Li2HfI6 in R-3
functional: r²SCAN+D4
bulk modulus B: 13 GPa

Ag8Cu8Zn7HfSn8Se32 in P1
functional: r²SCAN+rVV10
bulk modulus B: 55 GPa

tetragonal Bi2OsTi4 in I4/mcm
functional: DFT-PBEsol
bulk modulus B: 96 GPa

rhombohedral Bi2S2Te in R3m
functional: r²SCAN+rVV10
bulk modulus B: 34 GPa